First-principles data

compound, system, theory, remark, core-level Cu 2p3/2 binding-energy shift (relative to the substrate's own line) [eV]
bare (111) face of Cu2O, "surface Cu atom (bonded to 2 H and O, and to Si of the adsorbate; 0.3 Å below the adsorbate-free surface's top heavy atom) beside reacted SiH3(NiPr2) (split into C6H16NSi (on Cu and O) and H (on Cu)), coverage 0.81 per nm²", PBEsol ΔSCF on r²SCAN+rVV10 geometries, "its lab check passed, but had no case like this; another termination may be more stable; the surface is metastable, as it has a lower form; includes a rearrangement of the slab; other products may be lower; less sure for a transition metal in a compound", 0.70